Task: estimate the r2SCAN meta-GGA result for HfZn₃Ga₃ (R-3m).
Answer: formation energy -0.19 eV/atom

Q: What does HSE06+BSE give for CdZnSSe (P6₃mc)?
A: The median photon energy of the optical transitions is 5.218 eV.